* β-gallium(II) sulfide [P63/mmc], nanosheet, thickness 1 layer: PBE+D3(BJ) mean distance to the nearest neighbour 2.357 Å, height between the outermost atoms 4.671 Å, lattice constant a 3.606 Å
* Mn3Sn (0001) [P63/mmc], 6.4 Å thick film: DFT (PBEsol) mean distance to the nearest neighbour 2.531 Å, distance between the film's outermost nuclei 4.735 Å, shortest distance between two atoms 2.475 Å